the elementary step CH3CH2I* → CH2CH2I* + H* on CH2CHCH2-covered Mo(110) with 2.7 preadsorbed CH2CHCH2 per nm² (1.12 nm² surface supercell) was studied in optB88-vdW//rev-vdW-DF2 (remark: the same calculation in rev-vdW-DF2 missed its lab check on clean surfaces' barriers; the barrier may be too high, as the path starts above the reactants' lowest state; the saddle is mainly another motion than the bond's breaking; further bonds break past the saddle), where its activation energy (Ea) relative to the adsorbed reactant state equals 0.33 eV and its reverse activation barrier from the separately adsorbed products equals 0.24 eV.
the gas-phase reaction HfPh(OMe)3 → Hf(OMe)3 + Ph was studied in ωB97M(2)//PBE0-D3(BJ) (remark: not checked against measurements), where its bond dissociation enthalpy (BDE) at 298 K equals 368.8 kJ mol⁻¹.